DFT results

r²SCAN+SOC gives In8 Mg1 Se7 (P3m1) (far configuration) (remark: doubtful: it includes the strain energy of another functional's geometry) an energy change ΔE on forming the pair from isolated defects of -1.343 eV.

LDA predicts that the Ga1 In1 N5 Sc3 (010) surface (Imm2) (9.0 Å thick film) has a CBM depth below vacuum of 3.36 eV.